HSE06 hybrid DFT run on aluminium hydroxide (space group P2₁2₁2₁) finished: calculated band gap = 7.9 eV
r2SCAN meta-GGA run on Mg3ZnIn3 (space group Cmmm) finished: calculated band gap = 0.0 eV
HSE06 hybrid DFT run on KH₅ (space group Imm2) finished: calculated band gap = 4.1 eV
HSE06 hybrid DFT run on K₃LaPu₂S₆ (space group C2/m) finished: calculated band gap = 2.1 eV
HSE06 hybrid DFT run on C₆H₁₀N₄ (space group P2₁/c) finished: calculated band gap = 3.8 eV
HSE06 hybrid DFT run on Co₃IrSi₂ (space group Pmc2₁) finished: calculated band gap = 0.0 eV
HSE06 hybrid DFT run on Cs2Sc2ZrTe6 (space group C2/m) finished: calculated band gap = 1.0 eV
GW (G0W0@HSE06) run on AgHg2InTe4 (space group I-42m) finished: calculated band gap = 0.6 eV
HSE06 hybrid DFT run on Li2Fe2TiO5 (space group P1) finished: calculated band gap = 2.1 eV
r2SCAN meta-GGA run on Pt₂SnSb₃ (space group Pm) finished: calculated band gap = 0.0 eV
r2SCAN meta-GGA run on ZrNiCuIn (space group F-43m) finished: calculated band gap = 0.0 eV
r2SCAN meta-GGA run on cubic langbeinite Rb₂Cd₂(SO₄)₃ finished: calculated band gap = 4.8 eV